Calculated properties

| Compound | Symmetry | System | Functional | Lattice thermal conductivity [W/(m K)] | Isotopically pure lattice thermal conductivity [W/(m K)] | Lattice thermal conductivity in 100 nm grains [W/(m K)] | Lattice thermal diffusivity [mm²/s] | Isochoric heat capacity [MJ/(m³ K)] | Heat capacity weighted anharmonic linewidth percent of frequency |
|---|---|---|---|---|---|---|---|---|---|
| CdZn4S5 | P3m1 | at 300 K | r²SCAN | 11 | 12 | 5.0 | 6.1 | 1.82 | 1.8 |